Computed values

grain boundary diffusion of Ru along the Σ5 (310)[001] symmetric tilt grain boundary in fcc Rh by GGA-PBEsol (remark: the same calculation in r2SCAN missed its lab check) → activation energy including any defect formation (along [001]) 1.56 eV
Cl transport along the symmetric Σ13 (510)[001] tilt grain boundary in bcc Mo by GGA-PBEsol (remark: the same calculation in r2SCAN missed its lab check; may depend on the cell's width) → activation energy including any defect formation (along [1-50]) 3.12 eV, activation energy in the easiest direction minus the bulk's -1.91 eV, activation energy in the easiest direction minus the bulk's, plus the segregation energy -4.15 eV
Sn diffusion in bulk Cu by RPBE (remark: the same calculation in r2SCAN missed its lab check) → activation energy including any defect formation 1.45 eV
Ti diffusion along the (11-24)[1-100] symmetric tilt grain boundary in hcp Ru by GGA-PBEsol (remark: the same calculation in r2SCAN missed its lab check) → activation energy including any defect formation (along [1-100]) 3.04 eV, activation energy including any defect formation (along [22-4-3]) 2.82 eV, activation energy in the easiest direction minus the bulk's -2.50 eV, activation energy in the easiest direction minus the bulk's, plus the segregation energy -2.93 eV
Si diffusion along the coincidence interface of W(001) with TiN(001), matched at 8:9 surface cells, rotated by 45°, TiN strained by -0.2% and -0.2% by GGA-PBEsol (remark: the same calculation in r2SCAN missed its lab check; an idealized interface) → activation energy including any defect formation (along [010]) 3.29 eV, activation energy including any defect formation (along [-100]) 3.21 eV, activation energy in the easiest direction minus the bulk's -1.77 eV, activation energy in the easiest direction minus the bulk's, plus the segregation energy -3.51 eV
N diffusion along the Σ7 (321)[-111] symmetric tilt grain boundary in fcc Ir by r²SCAN (remark: this method missed its lab check) → activation energy including any defect formation (along [-111]) 1.05 eV, activation energy including any defect formation (along [1-45]) 1.26 eV, activation energy in the easiest direction minus the bulk's -1.21 eV, activation energy in the easiest direction minus the bulk's, plus the segregation energy -2.29 eV
Mo diffusion along the coincidence interface of Ru(0001) with N-terminated TiN(111), matched at 16:13 surface cells, rotated by 13.9°, TiN strained by 0.3% and 0.3% by r²SCAN (remark: this method missed its lab check; an idealized interface) → activation energy including any defect formation (along [2-1-10]) 3.39 eV, activation energy including any defect formation (along [01-10]) 3.39 eV, activation energy in the easiest direction minus the bulk's -1.87 eV, activation energy in the easiest direction minus the bulk's, plus the segregation energy -2.87 eV
GB diffusion of Ti in bcc W (along the Σ5(310)[001] STGB) by RPBE (remark: the same calculation in r2SCAN missed its lab check) → activation energy including any defect formation (along [001]) 3.63 eV, activation energy including any defect formation (along [1-30]) 3.63 eV, activation energy in the easiest direction minus the bulk's -1.35 eV, activation energy in the easiest direction minus the bulk's, plus the segregation energy -1.26 eV
Pd diffusion along the Cu(111)/Ti-terminated TiN(111) coincidence interface, lattices matched 4:3 by surface cells, in-plane rotation 30°, TiN lattice strained to fit by -2.4% and -2.4% by GGA-PBEsol (remark: the same calculation in r2SCAN missed its lab check; an idealized interface) → activation energy including any defect formation (along [-101]) 1.74 eV, activation energy including any defect formation (along [1-21]) 1.74 eV
Pt diffusion along the coincidence interface of Ir(111) with Ti-terminated TiN(111), matched at 16:13 surface cells, rotated by 13.9°, TiN strained by 0.8% and 0.8% by GGA-PBEsol (remark: the same calculation in r2SCAN missed its lab check; an idealized interface; metastable, as the host can rebuild around the defect) → activation energy including any defect formation (along [-101]) 3.88 eV, activation energy including any defect formation (along [1-21]) 3.88 eV, activation energy in the easiest direction minus the bulk's -0.66 eV, activation energy in the easiest direction minus the bulk's, plus the segregation energy -1.04 eV